Calculated properties

| Formula | Symmetry | Method | Result | measured |
|---|---|---|---|---|
| Fe3Sn | Immm | DFT (LDA) | density of states N(E) averaged over approximately EF ± 0.4 eV 0.982 states/eV per atom; spin polarisation of the electronic states near the Fermi level -26.39 %; largest local spin magnetic moment μ_spin 2.522 μ_B | Fe3Sn (D0_19, P63/mmc): ordered moment = 2.27 μB (for Fe, 77 K) |
| BaCaSi4 | C2221 | rMGGAC | density of states N(E) averaged over approximately EF ± 0.4 eV 0.120 states/eV per atom | - |
| Sr2Ru4Ge2AsP | Amm2 | DFT (r2SCAN) | density of states N(E) averaged over approximately EF ± 0.4 eV 0.442 states/eV per atom | - |
| PtSi2 | Fm-3m | OFR2 | density of states N(E) averaged over approximately EF ± 0.4 eV 0.296 states/eV per atom | - |